Calculated properties

We ran DD-PBE0 on HSE06 geometries on the V_Hf–W_Hf complex in monoclinic hafnia (P2₁/c, monoclinic) (charge -3, spin 1/2, about C1 symmetry, nucleus: Hf with 7 O at 1.92 to 2.32 Å, 3.98 Å from the atom with the most spin) (remark: hardly checked against measurements for such a metal; the isotropic part lacks core polarization) and found that its A_iso(¹⁷⁷Hf) is 4.76 MHz and its ¹⁷⁷Hf anisotropic hyperfine parameter b (A∥ = a + 2b) is 0.36 MHz.